First-principles data

Q: What does r²SCAN give for vacancy-assisted Cr migration in IrO2 (P42/mnm) (substituting for Ir, as a complex with a vacant Ir site)?
A: The Bader charge of Cr (at the transition state) is 2.02 e, the magnetic moment of Cr (at the transition state) is 2.07 μB, the relaxation volume (at the transition state) is 0.8 Å³ and the shortest Cr-O distance (at the transition state) is 1.79 Å.